L12 TaCo₃ (space group Pm-3m, #221), Au(Ta), 1 out of 8; r2SCAN+rVV10; energy of substitution: 1.82 eV